Computed values

Within MACE-MPA-0 (machine-learned potential), a lanthanum-for-scandium substitution (La<sub>Sc</sub>) in ScTaAl<sub>4</sub> (#216) (1/4 substitution) is found to have a substitution energy of 1.0 eV.
Within DFT-HSE06, a tantalum-for-molybdenum substitution (Ta<sub>Mo</sub>) in CsScMo<sub>2</sub>O<sub>8</sub> (#164) (1/6 substitution) (remark: doubtful: the cell's symmetry or starting geometry may have kept it from a lower structure) is found to have a theoretical widest gap near the Fermi level of 4.036 eV and a theoretical gap between filled and empty levels of 1.222 eV.
Within r2SCAN+rVV10, TiPt<sub>2</sub>Cu (#123) is found to have a density of states within about 0.4 eV of the Fermi level of 0.398 states/eV per atom.
Within DFT-r2SCAN, PdCu2Al3 (P4/mmm) is found to have a density of states within about 0.4 eV of the Fermi level of 0.208 states/eV per atom.
Within SOGGA, a nitrogen-for-oxygen substitution (N<sub>O</sub>) (site 4 of 7) in SrHgAs<sub>2</sub>O<sub>7</sub> (#2) (1/28 substitution) is found to have a net spin moment of the cell of 1 μB and a largest spin moment on one atom of 0.540 μB.
A (10-10) slab of Ti<sub>2</sub>CSb (#194) (d<sub>slab</sub> = 8.3 Å) was studied in DFT-PBEsol, where its work function equals 3.4 eV.
Nb<sub>4</sub>V<sub>2</sub>Mo<sub>3</sub> (#164) was studied in r2SCAN+SOC, where its volume equals 16 Å³ per atom.
The (11-20) surface of GaAl3N3As (P3m1) (6.5 Å film) was studied in HSE03+SOC, where its theoretical smallest direct gap equals 1.401 eV.